Simulation summary

r2SCAN+U predicts that trigonal MnSnTeO₆ in #163 has an effective mass of electrons in the (001) plane of 0.32 m_0 and a m_e*[001] of 0.39 m_0.
r2SCAN predicts that trigonal BaSnTeO₆ in #163 has an effective mass of electrons in the (001) plane of 0.42 m_0 and a m_e*[001] of 0.62 m_0.